DFT results

We ran DFT (PBEsol) on PbAlCa6O2 (space group No. 225) and found that its density of states within about 0.4 eV of the Fermi level is 0.522 states/eV per atom, its shear modulus (Hill average) is 33.61 GPa, its Young's modulus (Hill average) is 84.00 GPa, its highest zone-centre vibration of the computed cell is 329.2 cm⁻¹, its energy of mixing from Ca3AlO and Ca3PbO in the Pm-3m structure is 11.23 meV/atom and its Poisson's ratio (Hill average) is 0.250. When CuBC4N4 (space group No. 215) ([001] axis strained uniaxially by -1.5%) is calculated with evGW0@PBEsol, the theoretical band gap is 5.76 eV. We ran r²SCAN+rVV10 on PbSn2GeSe8 (space group No. 10) (sheared by +4.5% between the [100] and [010] axes) and found that its density of states within about 0.4 eV of the Fermi level is 0.485 states/eV per atom. When FePbF6 (space group R-3) (on the lattice of FeSnF6) is calculated with r²SCAN+rVV10, the net magnetic moment is 0.51 μB/atom. When PdGe2TeS4Se (space group No. 1) is calculated with DFT-LDA, the theoretical smallest direct gap is 0.716 eV. When RuRhAu2 (space group F222) is calculated with PET-OMat-S (machine-learned potential), the highest zone-centre vibration of the computed cell is 200.0 cm⁻¹ and the energy of mixing from RhAu and RuAu in the I41/amd structure is 11.97 meV/atom. When CuSr2Si (space group No. 38) is calculated with r2SCAN meta-GGA, the volume is 28.1 Å³/atom. When SnCuNi2 (space group No. 139) (under biaxial strain of +1% in the (001) plane) is calculated with PET-MAD-S 1.6 (machine-learned potential) (remark: without LO-TO splitting), the highest zone-center phonon frequency is 238 cm-1.